Simulation summary

## amorphous HfO2 with 6.7 OH per nm², surface O atom (bonded to H and Hf, and to Si of the adsorbate; 0.1 Å below the adsorbate-free surface's top heavy atom; one of 2 alike) beside intact adsorbed SiBr4, coverage 0.84 per nm²
HSE06 ΔSCF on r2SCAN+rVV10 geometries results
remark: its lab check passed, but had no case like this; one small patch, and a learned potential made the glass; at best metastable, as a reacted form is lower
O 1s binding energy (referenced to the vacuum level of the adsorbate-free surface, calibrated to one measured line): 537.00 eV
O 1s core-level shift with respect to the substrate line: 2.65 eV